compound & space group & theory & result \\
\hline
monoclinic Ca2Cu2HfS5 & C2/m, monoclinic & DFT (r2SCAN) & net magnetic moment μ 0.00 μ_B/atom \\
orthorhombic TiMn6Al5 & Immm, orthorhombic & DFT (r2SCAN) & ΔEf -0.30 eV atom⁻¹ \\